Computed values

With r²SCAN+rVV10, we obtain for the band of the symmetric Si-C stretch of CH3 bonded to Ru and Si (one mode per cell) at the reacting site after the step SiHMe3 → SiMe3* + H* on clean Ru(0001) surface (1.0 nm² supercell) (remark: the product may have lower forms) an average bond length for the stretching mode of 1.924 Å and a bond-projected interatomic force constant in Cartesian coordinates of 9.3 eV/Å².
With r²SCAN+rVV10, we obtain for the band of the antisymmetric Hf-Cl stretch of Cl bonded to Hf (one mode per cell) at the reacting site after the step Y-O-H* + HfCl4 → Y-O-HfCl3* + HCl (earlier: YCp3 binds at O-H and loses Cp as CpH, then H2O replaces the grafted group's Cp with OH, releasing CpH (twice)) on α-cristobalite SiO2(101) slab bearing 4.9 single silanols (≡Si-OH) per square nanometer of surface (1.6 nm² supercell) (remark: one OH had gained or lost an atom beforehand, which the equation doesn't show; the product may have lower forms) an average bond length for the stretching mode of 2.364 Å and a bond-projected interatomic force constant in Cartesian coordinates of 13.0 eV/Å².
With DFT-PBEsol, we obtain for the band of the C-H stretch of CH bonded to two C (4 modes per cell) at the reacting site after the step Si-H* + CoCp2 → Si-C5H5* + CoH(C5H5) on (2×1)-reconstructed Si(100) surface with each dimer atom capped by a single H (1.2 nm² supercell) (remark: the product may have lower forms) an average bond length for the stretching mode of 1.093 Å.
With r²SCAN+rVV10, we obtain for the band of the Si-N stretch of NH2 bonded to Si (2 modes per cell) at the reacting site before the step N-H* + SiH3(NiPr2) → N-SiH3* + HNiPr2 on β-Si3N4(0001) (NH2: 6.0 nm⁻², NH: 6.0 nm⁻²) (1.5 nm² supercell) an average bond length for the stretching mode of 1.728 Å and a bond-projected interatomic force constant in Cartesian coordinates of 20.2 eV/Å².
With r²SCAN+rVV10, we obtain for the band of the antisymmetric Mo-O stretch of O bonded to three Mo (the higher in wavenumber of 2 such; one mode per cell) at the reacting site after the step OH* → O* + H* (earlier: OH is adsorbed alone) on clean Mo(110) surface (1.1 nm² supercell) (remark: the product may have lower forms) an average bond length for the stretching mode of 2.045 Å and a bond-projected interatomic force constant in Cartesian coordinates of 7.7 eV/Å².
Calculations on the band of the symmetric N-C stretch of CH3 bonded to N (3 modes per cell) at the reacting site after the step O-H* + Hf(NMe2)4 → O-Hf(NMe2)3* + HNMe2 on Ge(100)-(2×1), with one OH and one H on each dimer, and every OH on the same side of the row (1.3 nm² cell) with DFT-PBEsol (remark: another conformer than in r2SCAN+rVV10; the product may have lower forms) yield an average bond length for the stretching mode of 1.449 Å.
With r²SCAN+rVV10, we obtain for the band of the O-H stretch of hydrogen-bonded OH bonded to two Al (the higher in wavenumber of 2 such; 2 modes per cell) at the reacting site after the step O-H* + MoOCl4 → O-MoOCl3* + HCl on OH-terminated α-Al2O3(0001) with 15.3 bridging OH nm⁻² (1.4 nm² supercell) (remark: the product may have lower forms) an average bond length for the stretching mode of 0.963 Å, a bond-projected interatomic force constant in Cartesian coordinates of 47.2 eV/Å² and a hydrogen-bond length from H to Cl or O of 2.08 Å.
Calculations on the band of the O-H stretch of hydrogen-bonded OH bonded to two Zn (one mode per cell) at the reacting site before the step O-AlCl2* + H2O → O-AlCl(OH)* + HCl (earlier: AlCl3 monomer binds at O-H and loses Cl as HCl) on a-InGaZnO4 terminated by OH at an areal density of 6.9 nm⁻² (1.2 nm² supercell) with DFT-PBEsol (remark: one small patch, and a learned potential made the glass) yield an average bond length for the stretching mode of 0.988 Å.
With rev-vdW-DF2, we obtain for the band of the O-H stretch of hydrogen-bonded OH bonded to Hf and In (one mode per cell) at the reacting site after the step O-H* + InMe3 → O-InMe2* + CH4 on hydroxylated monoclinic HfO2(-111), with 2.3 terminal OH and 2.3 bridging OH per nm² (1.3 nm² cell) (remark: the product may have lower forms) an average bond length for the stretching mode of 0.977 Å.